Computed values

Formula	Symmetry	System	Method	Result
Ti3CN2	P-3m1	neutral carbon-site vacancy (VC), 24-atom host supercell	LAK	mean density of states in a window of roughly ±0.4 eV centred on EF 0.376 states/eV per atom
RuOs	C2/m	-	r²SCAN	mean density of states in a window of roughly ±0.4 eV centred on EF 0.701 states/eV per atom
HfIr3Rh3As4	Amm2	-	r²SCAN	mean density of states in a window of roughly ±0.4 eV centred on EF 0.473 states/eV per atom
nickel monosilicide (NiSi)	Pmmn	platinum on the nickel site (PtNi), 1/16 substitution	r²SCAN	mean density of states in a window of roughly ±0.4 eV centred on EF 0.255 states/eV per atom
PtNiGe2	Pmn21	(100) surface, 7.2 Å film	PBEsol	mean density of states in a window of roughly ±0.4 eV centred on EF 0.504 states/eV per atom
lithium gallium ditelluride (LiGaTe2)	R3m	neutral tellurium-site vacancy (VTe) (next to 1 Ga and 3 Li), 28-atom host supercell	LDA	mean density of states in a window of roughly ±0.4 eV centred on EF 0.066 states/eV per atom
YTi2Ga4	I4/mmm	-	LDA	mean density of states in a window of roughly ±0.4 eV centred on EF 0.775 states/eV per atom
Ag4PdCuSn2	Pm	gold on the palladium site (AuPd), 1/4 substitution	WC	mean density of states in a window of roughly ±0.4 eV centred on EF 0.292 states/eV per atom
α-dicobalt silicide	-	nickel on the cobalt site (NiCo) (site 1 of 2), 1/16 substitution	r²SCAN	mean density of states in a window of roughly ±0.4 eV centred on EF 0.606 states/eV per atom; spin polarization around the Fermi energy -30.58 %; total spin moment per cell 11.67 Bohr magnetons; largest single-site spin moment (m_max) 1.124 Bohr magnetons
Zn2Al5	C2/m	neutral aluminum-site vacancy (VAl) (next to 10 Al and 2 Zn), 35-atom host supercell	PBE	mean density of states in a window of roughly ±0.4 eV centred on EF 0.385 states/eV per atom
Ag5HgSn2	Pm	cadmium on the tin site (CdSn) (site 1 of 2), 1/8 substitution	LDA	mean density of states in a window of roughly ±0.4 eV centred on EF 0.261 states/eV per atom
Mg5Hg3	P63/mcm	neutral mercury-site vacancy (VHg), 32-atom host supercell	PBE	mean density of states in a window of roughly ±0.4 eV centred on EF 0.341 states/eV per atom